Computed values

AlSiCN (P3m1), (11-20) surface, 9.3 Å film | PET-OMat-S (machine-learned potential) | E_surf 2.41 J/m²
Mg2RaS3 (Immm), (010) face, slab thickness = 7.8 Å | DFT (r2SCAN) | E_surf 0.50 J/m²
CuPt3 (R-3m), (11-20) face, slab thickness = 4.1 Å | hybrid DFT (HSE06) (remark: doubtful: it includes the strain energy of another functional's geometry) | E_surf 2.08 J/m²
Al4CoNi4Ti (Cm), (010) face, slab thickness = 4.1 Å | DFT (PBEsol) | E_surf 1.95 J/m²
SeSn3Te2 (P-3m1), (11-20) face, slab thickness = 8.7 Å | MACE-MPA-0 (machine-learned potential) | E_surf 0.17 J/m²
AuCo2Zr2 (P4/mbm), (100) face, slab thickness = 10.3 Å | r2SCAN+rVV10 (remark: doubtful: it includes the strain energy of another functional's geometry) | E_surf 2.34 J/m²
Ba7OSb4 (C2/m), (001) face, slab thickness = 9.7 Å | SevenNet-l3i5 (machine-learned potential) | E_surf 0.22 J/m²
monoclinic AlNbO4 (C2/m), (110) face, slab thickness = 7.2 Å | PET-OMAD-S (machine-learned potential) | E_surf 0.80 J/m²
Cl6Cs2MnTl (Fm-3m), (110) face, slab thickness = 14.9 Å | DFT (PBEsol) | E_surf 0.16 J/m²
BaAu5 (P6/mmm), (10-10) surface, 8.0 Å film | HISS (remark: doubtful: it includes the strain energy of another functional's geometry) | E_surf 0.96 J/m²
Hg4MgSeTe4 (Imm2), (010) face, slab thickness = 6.8 Å | DFT-LDA (remark: doubtful: it includes the strain energy of another functional's geometry) | E_surf 0.38 J/m²
Z-phase CrNNb, (101) face, slab thickness = 5.5 Å | hybrid DFT (HSE06) (remark: doubtful: it includes the strain energy of another functional's geometry) | E_surf 3.80 J/m²
CaCu2GeSe4 (I-42m), (100) surface, 9.1 Å film | DFT-LDA (remark: doubtful: it includes the strain energy of another functional's geometry) | E_surf 0.85 J/m²
GeNi (P6/mmm), (10-10) face, slab thickness = 14.3 Å | DFT-LDA (remark: doubtful: it includes the strain energy of another functional's geometry) | E_surf 1.68 J/m²
Cu8Si (I4/mmm), (100) face, slab thickness = 3.8 Å | DFT (r2SCAN) | E_surf 1.79 J/m²
Cu3InO2 (Cmce), (110) face, slab thickness = 4.6 Å | HSEsol (remark: doubtful: it includes the strain energy of another functional's geometry) | E_surf 0.40 J/m²
anticotunnite Li2S, (010) face, slab thickness = 7.5 Å | hybrid DFT (HSE06) | E_surf 0.53 J/m²
BaCuSb (P63/mmc), (11-20) face, slab thickness = 4.5 Å | PET-OMat-S (machine-learned potential) | E_surf 0.54 J/m²
As2PPd8 (C2/m), (100) face, slab thickness = 6.7 Å | hybrid DFT (HSE06) (remark: doubtful: it includes the strain energy of another functional's geometry) | E_surf 1.22 J/m²
CuPd2Sc3 (P-3m1), (10-10) face, slab thickness = 11.9 Å | r2SCAN+SOC (remark: doubtful: it includes the strain energy of another functional's geometry) | E_surf 1.46 J/m²
Ir2Ti3W (P4/mmm), (101) face, slab thickness = 8.8 Å | PET-OMat-S (machine-learned potential) | E_surf 2.65 J/m²
AgAsIn2Se2 (I-4m2), (100) face, slab thickness = 10.7 Å | DFT (r2SCAN) | E_surf 0.47 J/m²
Ca4In2O (I41/amd), (110) face, slab thickness = 8.6 Å | DFT (r2SCAN) | E_surf 0.86 J/m²
GeMgMn (P4/nmm), (100) face, slab thickness = 7.7 Å | DFT-LDA (remark: doubtful: it includes the strain energy of another functional's geometry) | E_surf 1.57 J/m²